Calculated properties

| Compound | Space group | Theory | Result |
|---|---|---|---|
| stannite Cu₂CdSiTe₄ | - | at 0 K, r²SCAN+rVV10 | maximum clamped Pockels coefficient r^S 7.31 pm/V; clamped n³r along the optimal direction 257.3 pm/V; largest clamped electro-optic figure of merit n³r/ε with ε along the field 20.58 pm/V |
| Co₃Pd₄ | C2/m | r²SCAN | shear modulus of elasticity 63 GPa; Young's modulus (Y) 169 GPa |